{"formula": "trigonal In₂Ga₃AlN₆", "sg": "No. 156", "xc": "GGA-PBE", "hole eff. mass (directional harmonic avg.) [mₑ]": 0.403}
{"formula": "trigonal Zn₂SeTe", "sg": "No. 156", "case": "uniaxial strain ε = -1.2% along [0001]", "xc": "PBE+D3(BJ)", "hole eff. mass (directional harmonic avg.) [mₑ]": 0.278}
{"formula": "monoclinic Y₆InGaN₈", "sg": "No. 12", "xc": "GGA-PBEsol", "hole eff. mass (directional harmonic avg.) [mₑ]": 0.584}
{"formula": "AuBiAsCl", "sg": "R3m", "xc": "PBE+D3(BJ)", "hole eff. mass (directional harmonic avg.) [mₑ]": 0.626}
{"formula": "rhombohedral Li₁₆TaNbP₈O", "sg": "No. 146", "case": "(0001) in-plane biaxial strain of +0.5%", "xc": "GGA-PBEsol", "remark": "doubtful: the k-points may have missed a band edge, or a crossing of bands", "hole eff. mass (directional harmonic avg.) [mₑ]": 1.104}
{"formula": "tetragonal zirconium germanate (ZrGeO₄)", "sg": "No. 115", "xc": "WC", "remark": "doubtful", "hole eff. mass (directional harmonic avg.) [mₑ]": 1.595}
{"formula": "monoclinic RbGeBrI₂", "sg": "No. 8", "case": "+3.6% uniaxial deformation along [001], cell otherwise fixed", "xc": "PBE+D3(BJ)", "hole eff. mass (directional harmonic avg.) [mₑ]": 0.146}
{"formula": "tetragonal magnesia (MgO)", "sg": "No. 136", "case": "uniaxial strain ε = +2% along [001]", "xc": "GGA-PBEsol", "hole eff. mass (directional harmonic avg.) [mₑ]": 1.984, "strain energy E_s [meV per atom]": 1.710, "stress along the uniaxial loading direction (positive for tension) [GPa]": 2.272}
{"formula": "monoclinic CuAlMo₂O₈", "sg": "No. 3", "xc": "GGA-PBE", "hole eff. mass (directional harmonic avg.) [mₑ]": 1.616}
{"formula": "MgZn3O4", "sg": "P3m1", "case": "+2% biaxial strain in the (0001) plane, other dimensions held", "xc": "LDA", "hole eff. mass (directional harmonic avg.) [mₑ]": 0.581, "strain energy E_s [meV per atom]": 9.405, "average in-plane stress (tensile positive) [GPa]": 6.247}
{"formula": "YScAl2O6", "sg": "P-3m1", "xc": "r²SCAN", "hole eff. mass (directional harmonic avg.) [mₑ]": 1.191}
{"formula": "rhombohedral Bi₂InGaO₆", "sg": "No. 146", "xc": "GGA-PBEsol", "hole eff. mass (directional harmonic avg.) [mₑ]": 1.289}
{"formula": "triclinic SnGeSi₂O₈", "sg": "No. 1", "case": "uniaxial strain ε = +0.75% along [001]", "xc": "r²SCAN", "remark": "doubtful", "hole eff. mass (directional harmonic avg.) [mₑ]": 5.957}
{"formula": "monoclinic LuScTa₂O₈", "sg": "No. 3", "case": "(001) in-plane biaxial strain of -0.75%", "xc": "GGA-PBE", "remark": "doubtful", "hole eff. mass (directional harmonic avg.) [mₑ]": 2.418}
{"formula": "HfSiO4", "sg": "I41md", "xc": "GGA-PBEsol", "hole eff. mass (directional harmonic avg.) [mₑ]": 1.681}
{"formula": "orthorhombic HfTi₃O₈", "sg": "No. 65", "case": "(100) in-plane biaxial strain of -1.5%", "xc": "GGA-PBEsol", "hole eff. mass (directional harmonic avg.) [mₑ]": 2.648, "strain energy E_s [meV per atom]": 9.696, "average in-plane stress (tensile positive) [GPa]": -9.319}
{"formula": "Pb2OF2", "sg": "C2/m", "xc": "r2SCAN+rVV10", "hole eff. mass (directional harmonic avg.) [mₑ]": 0.770}
{"formula": "cubic cuprous sulfide (Cu₂S)", "sg": "No. 224", "xc": "r²SCAN", "hole eff. mass (directional harmonic avg.) [mₑ]": 0.566, "G_VRH [GPa]": 1.78, "Young's modulus (Voigt–Reuss–Hill average) [GPa]": 5.29, "c11 [GPa]": 74.58, "c12 [GPa]": 70.96, "measured": "Cu2S (α, orthorhombic): hole mass 1.8 m_e"}
{"formula": "orthorhombic GeSi₃O₈", "sg": "No. 47", "case": "+2.4% (001) biaxial strain, out-of-plane dimension fixed", "xc": "GGA-PBEsol", "hole eff. mass (directional harmonic avg.) [mₑ]": 1.276, "strain energy E_s [meV per atom]": 21.98, "average in-plane stress (tensile positive) [GPa]": 17.41}
{"formula": "BaAl2TiO6", "sg": "P4/mmm", "xc": "GGA-PBE", "hole eff. mass (directional harmonic avg.) [mₑ]": 1.848}
{"formula": "pyrargyrite (Ag3SbS3)", "sg": "R3c", "case": "at 0.5 GPa", "xc": "GGA-PBEsol", "hole eff. mass (directional harmonic avg.) [mₑ]": 0.497}
{"formula": "rhombohedral Li₈GeO₆", "sg": "No. 148", "xc": "GGA-PBE", "remark": "doubtful", "hole eff. mass (directional harmonic avg.) [mₑ]": 1.370}
{"formula": "orthorhombic ScGe₂NbO₆", "sg": "No. 38", "xc": "r²SCAN", "hole eff. mass (directional harmonic avg.) [mₑ]": 0.893}
{"formula": "ZrSiN2O", "sg": "Cm", "xc": "GGA-PBE", "hole eff. mass (directional harmonic avg.) [mₑ]": 1.395}